hafnium zirconium titanium nitride (HfZrTi2N4) (P4mm, #99), (110) face, 11.0 Å film by HSE06 hybrid DFT -> vacuum work function 2.2 eV
AuAg2 intermetallic (Immm, #71), (100) face, 5.7 Å film by MS0 (remark: doubtful) -> density of electronic states g(E) within roughly 0.2 eV on either side of the Fermi level 0.366 states/eV per atom
GdCu2Si2 (I4/mmm), (100) surface, 5.9 Å film by r2SCAN meta-GGA -> vacuum work function 4.4 eV
BaSr3Pd intermetallic (I4mm, #107) by r2SCAN+SOC (remark: doubtful: it includes the strain energy of another functional's geometry) -> heat of formation -0.3 eV per atom
Zr4PtCu intermetallic (P4/mmm, #123), (110) face, 9.3 Å film by GGA-PBEsol -> surface energy σ 1.9 J/m2
sodium lithium antimonide (NaLi2Sb) (Fm-3m, #225), neutral Li-on-Sb antisite, 32-atom cell by MS0 (remark: doubtful) -> net μ_spin per cell 2 μB
palladium zinc phosphide (Pd5ZnP) (P4/mmm, #123), S-for-P substitution, 1 in 4 by HSE06 hybrid DFT -> density of electronic states g(E) within roughly 0.4 eV on either side of the Fermi level 0.218 states/eV per atom
SrIr2Zn intermetallic (R-3m, #166), neutral Ir-site vacancy, 32-atom cell, from the pure elements by PET-MAD-S 1.6 (machine-learned potential) -> formation energy E_f 0.8 eV
In2Al4PSb5 (P1, #1) by WC -> calculated widest gap in the density of states around E_F 0.274 eV, calculated highest occupied to lowest unoccupied eigenvalue gap 0.274 eV
Ga2Al5SiP2Sb6 (Cm, #8), close pair by BEEF-vdW (remark: doubtful: it includes the strain energy of another functional's geometry) -> pair association energy (negative favors association) -0.301 eV
AcZn2PN4 (I-42m, #121), neutral P-site vacancy, 32-atom cell by DD-r2SCANH -> calculated widest gap in the density of states around E_F 0.414 eV, calculated highest occupied to lowest unoccupied eigenvalue gap 0.000 eV, net μ_spin per cell 5 μB, maximum spin magnetic moment on a single atom 0.852 μB
K2Li2ThS4 (C2/m), (010) surface, 8.2 Å film by HSE06 hybrid DFT -> calculated minimum direct energy gap 2.455 eV
spinel ZnGa2O4, Ti-for-Zn substitution, 1 in 4 by r2SCAN meta-GGA (remark: doubtful: the moment doesn't fit the electron count, so bands are partly filled on this k-mesh) -> net μ_spin per cell 1.708 μB, maximum spin magnetic moment on a single atom 1.246 μB
HfVS4 (P-3m1), Lu substituting for Hf, 1 in 6 by rVV10 -> density of electronic states g(E) within roughly 0.4 eV on either side of the Fermi level 0.510 states/eV per atom, spin polarization P close to the Fermi level 69.38 %, net μ_spin per cell 6.071 μB, maximum spin magnetic moment on a single atom 1.130 μB
In3BiTe4 (I4/mmm), (100) surface, 12.5 Å film by PET-MAD-S 1.6 (machine-learned potential) -> surface energy σ 0.2 J/m2
Mg5Zn7Ge6O24 (P1) by rigid-ion Morse (force field) -> bulk modulus B 117 GPa
HfAgZn intermetallic (I4mm, #107), (100) face, 7.6 Å film by r2SCAN meta-GGA -> density of electronic states g(E) within roughly 0.2 eV on either side of the Fermi level 0.716 states/eV per atom
CsRbV2N4 (F-43m) by HSE06 hybrid DFT -> calculated band gap 1.3 eV
VPdAu intermetallic (I4mm, #107) by r2SCAN meta-GGA -> bulk modulus B 185 GPa
Ag2CuAl4 intermetallic (Imm2, #44), (010) face, 5.8 Å film by GGA-PBEsol -> calculated band gap 0.0 eV
Y3Pd2Sn3 intermetallic (P-62m, #189) by HSE06 hybrid DFT -> density of electronic states g(E) within roughly 0.2 eV on either side of the Fermi level 0.436 states/eV per atom
GeSi7C2 (R3m, #160) by WC -> density of electronic states g(E) within roughly 0.4 eV on either side of the Fermi level 0.102 states/eV per atom
NbNi3, (001) film, about 14 Å thick, with Sb for the outermost Nb by r2SCAN meta-GGA -> density of electronic states g(E) within roughly 0.2 eV on either side of the Fermi level 0.620 states/eV per atom
tantalum tungsten nitride (Ta2WN3) (P3, #143), Sb-for-W substitution, 1 in 6 by r2SCAN meta-GGA -> density of electronic states g(E) within roughly 0.4 eV on either side of the Fermi level 0.286 states/eV per atom
Sr2Pd4Ge3Si (P-4m2, #115), neutral Ge-site vacancy (5-fold site), 30-atom cell by r2SCAN meta-GGA -> mean outward relaxation of the nearest neighbours around the defect 0.138 Å, maximum change in position of a host atom 0.442 Å
InGa4AsSb4 (Imm2, #44), (100) face, 8.7 Å film by GGA-PBEsol -> surface energy σ 0.5 J/m2
magnesium cadmium mercury telluride (MgCdHg2Te4) (R3m, #160), (11-20) face, 9.2 Å film by WC -> valence band maximum below the vacuum level 5.2 eV
rubidium zinc phosphide (RbZnP) (P-6m2, #187), Se-for-P substitution, 1 in 12 by r2SCAN+D3(BJ) (remark: doubtful) -> substitution energy -0.2 eV
sodium silver chloride (Na2AgCl3) (Immm, #71), (100) face, 7.9 Å film by GGA-PBEsol -> valence band maximum below the vacuum level 5.4 eV
TeAsCl, sheet by HSE06 hybrid DFT -> calculated widest gap in the density of states around E_F 2.465 eV, calculated highest occupied to lowest unoccupied eigenvalue gap 2.465 eV
CaZnTeO5 (C2/c) by r2SCAN meta-GGA -> calculated band gap 2.6 eV
Ge2Si3 (C2/c), (110) surface, 14.0 Å film, hydrogen-capped by HSEsol -> valence band maximum below the vacuum level 4.9 eV